| Compound | Symmetry | Method | Result |
|---|---|---|---|
| Cs2Hg2I4Br2·H2O | Pc | r2SCAN+rVV10 | mean electron effective mass 0.35 m_e |
| InSn2S4 | Cmmm | r2SCAN | interband ε2 (3 eV) 10; interband ε2 (5 eV) 9.6 |
| orthorhombic NbMo | Imma, no. 74 | r2SCAN | states at the Fermi level 0.55 per eV per atom |
| anatase TiO2 | - | r2SCAN | electrons per atom (filled shells, Ti 3d) 1.9; band centre from the valence band top (filled shells, Ti 3d) -3.28 eV; electrons per atom (filled shells, O 2p) 4.9; band centre from the valence band top (filled shells, O 2p) -2.36 eV |
| tetragonal Rh2Ir | I4/mmm, no. 139 | r2SCAN | absorption of a small sphere in water (400 to 700 nm) 6.3 μm²/μm³; absorption of a small sphere in water (700 to 1350 nm) 1.6 μm²/μm³ |
| tetragonal La2RhTl8 | P4/mmm, no. 123 | r2SCAN | states at Fermi level with spin-orbit coupling 0.49 per eV per atom |
| orthorhombic CuRhO3 | Cmmm, no. 65 | r2SCAN | magnetisation 0.18 T; spin polarisation at Fermi level -71 % |
| Sr2InGa2 | P4/mbm | r2SCAN | volume 28.2 Å³/atom |
| monoclinic Fr2K(CO3)2 | C2/m, no. 12 | r2SCAN | volume 18.8 Å³/atom |
| Zr3RhIrIn3 | P-6 | r2SCAN | mean Bader basin volume (Zr) 14.5 Å³; mean Bader basin volume (Rh) 22.4 Å³; mean Bader basin volume (Ir) 24.4 Å³; mean Bader basin volume (In) 23.5 Å³ |
| Cs2Ca2US6 | C2/m | r2SCAN + spin-orbit coupling | valence spin splitting 0.00 meV; valence spin splitting coefficient α 0.00 eV Å; conduction spin splitting 0.00 meV; conduction spin splitting coefficient α 0.00 eV Å |
| hexagonal Hf5In3B | P63/mcm, no. 193 | r2SCAN | electrons per atom (filled shells, Hf 5d) 3.0; band centre from the Fermi level (filled shells, Hf 5d) -1.88 eV; electrons per atom (filled shells, In 5s) 1.1; band centre from the Fermi level (filled shells, In 5s) -5.99 eV; electrons per atom (filled shells, In 5p) 2.4; band centre from the Fermi level (filled shells, In 5p) -2.28 eV |